Simulation summary

r2SCAN meta-GGA run on Ba-Ir-Au compound Ba6IrAu3 in P21/c, no. 14 finished: energy of formation = -0.6 eV per atom